Computed values

- Ge on Hf's site near the interface of amorphous HfO2 on amorphous SiO2, 0.1 Å into the amorphous HfO2 from interface 2, at a site bonded to 7 O: TASK (remark: one site in one model; a metastable level in HSE06; the glass itself may hold the carrier; includes a wider rearrangement of the stack; involves a charge at which the stack's own anions bond to each other; not converged with the cell's size; the same calculation in HSE06 missed its lab check) transition level above valence band of amorphous HfO2 (+2/+1) 0.77 eV